Computed values

SiMeCl3 adsorbed on bare Rh(111) (molecular adsorption, coverage 1.01 nm⁻²) was studied in r²SCAN+rVV10 (remark: at best metastable, as a reacted form is lower in r2SCAN+rVV10), where its shortest bond length between an Cl atom of the adsorbate and an Rh atom of the surface equals 2.61 angstrom, its maximum change in Si–Cl bond length upon adsorption equals 0.027 angstrom, its maximum change in Si–C bond length upon adsorption equals -0.009 angstrom and its maximum change in C–H bond length upon adsorption equals 0.008 angstrom.